First-principles data

ωB97M-V/SMD//B3LYP-D4 predicts that the first intermediate in the cleavage of the In–Sb bond of the InSb cluster model In(OH)2(H2O)-SbH2 by HCl in aqueous solution (3 further explicit waters, etchant at 1 mol/L, its parts already together, a path on which the metal first binds the new group; at this point: with the bond whole and a new group other than water on the metal) has a Wiberg bond order between the central In and the leaving Sb of 1, a partial charge on the central In from IAO population analysis of 1.08 e, an IAO charge q(Sb) of the leaving atom of 0.14 e and a new-bond In–Cl Wiberg index of 0.66.